Calculated properties

Within HSE06+D3(BJ), C2 N2 S2 Zn1 in P2₁/c is found to have a formation energy of 0.11 eV/atom.
elemental silver (-0.75% biaxial strain in the (110) plane) was studied in PET-OMAD-S (machine-learned potential), where its energy relative to the unstrained cell equals 1.064 meV/atom and its mean in-plane stress, positive in tension equals -1.397 GPa.